Task: estimate the r2SCAN meta-GGA result for Si on C's site near the interface of nitrided SiO2 on the polar faces of 4H-SiC (0.7 Å into the 4H-SiC from interface 1, the Si face, (0001), of 4H-SiC against nitrided SiO2, at a site bonded to 4 Si) (remark: one site in one model; one charge is only metastable; includes a wider rearrangement of the stack; the same calculation in HSE06 missed its lab check).
Answer: ε(+2/+1) − E_VBM, 4H-SiC -0.41 eV